Calculated properties

O vacancy with added H near the interface of SiO2 on Si(001) (model 2), 0.8 Å into the Si from interface 1; HSE06 hybrid DFT (remark: one site in one model; the passivant doesn't stay bonded at the defect; includes a wider rearrangement of the stack; this method missed its lab check); thermodynamic transition level ε(+1/0) relative to the Si valence band maximum: 0.41 eV; thermodynamic transition level ε(0/-1) relative to the Si valence band maximum: 0.88 eV